formula	symmetry	theory	remark	result
AgCuTiTe3	No. 12	r2SCAN+SOC	The undoped crystal's own electrons and holes change the coefficient by 10 μV/K or more up to 10¹⁹ per cm³ at 300 K, up to 10²⁰ at 600 K and up to 10²⁰ at 900 K, and the second set's often at heavier doping and lower temperature too. Those values hang on the gap, and on giving electrons and holes the same relaxation time. r2SCAN usually makes a gap too narrow. HSE06 gives these bands a gap of 0.46 eV	electrical conductivity per relaxation time σ/τ of the undoped material at 300 K 0.51 ×10¹⁸ per Ω m s; electrical conductivity per relaxation time σ/τ of the undoped material at 600 K 3.2 ×10¹⁸ per Ω m s; electrical conductivity per relaxation time σ/τ of the undoped material at 900 K 6.8 ×10¹⁸ per Ω m s
tetragonal InTe	No. 140	HSE06+SOC	-	undoped conductivity σ along lattice vector a divided by scattering time τ at 300 K 0.14 ×10¹⁸ per Ω m s; undoped conductivity σ along lattice vector a divided by scattering time τ at 600 K 1.5 ×10¹⁸ per Ω m s; undoped conductivity σ along lattice vector a divided by scattering time τ at 900 K 4.2 ×10¹⁸ per Ω m s; σ_cc/τ at zero doping and T = 300 K 0.089 ×10¹⁸ per Ω m s; σ_cc/τ at zero doping and T = 600 K 0.91 ×10¹⁸ per Ω m s; σ_cc/τ at zero doping and T = 900 K 2.6 ×10¹⁸ per Ω m s